DFT results

r²SCAN+rVV10 predicts that bis(ethylcyclopentadienyl)ruthenium adsorbed on a full inhibitor layer of (dimethylamino)trimethylsilane (bound by SiMe3(NMe2) → SiC5H14N* + ½ H2; 0.9 per nm²) on bare Pnma-NiSi(010) (b < a, c) (1.13 nm² supercell) (remark: the slab has a lower form) has a shortest distance from the molecule's H to the surface's Ni of 2.29 Å, a height of the precursor Ru atom above the topmost heavy atom of the undisturbed layer of 0.0 Å and a net Bader charge of the adsorbed molecule of -0.09 e.